Computed values

## Ba2AlO4 (space group I4/mmm)
SCAN+rVV10 results
calculated energy gap: 0.0 eV

## Ir2PtGa3 (space group P4/mmm)
LDA results
calculated energy gap: 0.0 eV

## IrAl2 (space group Fm-3m), +2% uniaxial strain along [111]
r2SCAN results
calculated energy gap: 0.0 eV

## NdNb2Al4 (space group I4/mmm)
HSE06 results
calculated energy gap: 0.0 eV

## YAgS2 (space group C2/m)
LDA results
calculated energy gap: 1.9 eV

## B2 CoGa (space group Pm-3m), +1.5% (111) biaxial strain
r2SCAN+rVV10 results
calculated energy gap: 0.0 eV

## Ti2Pt3S4Se6 (space group P3m1)
vdW-DF-cx results
calculated energy gap: 0.0 eV

## PdPt4 (space group C2/m), at 8 GPa
LAK results
calculated energy gap: 0.0 eV

## Pb4SnS3Se2 (space group I4/mmm), uniaxially strained by +1% along [110]
r2SCAN results
calculated energy gap: 0.4 eV

## Sc2In2Al3N7 (space group Cm), -0.8% uniaxial strain along [010]
HSE06 results
calculated energy gap: 3.0 eV

## scandium sesquiselenide (space group Immm)
HSE03+SOC results
calculated energy gap: 1.1 eV
measured: Sc2Se3 (Fddd): band gap 2.13 eV

## Ir3Te4 (space group R-3m), +0.8% (11-20) biaxial strain
BLYP results
calculated energy gap: 0.0 eV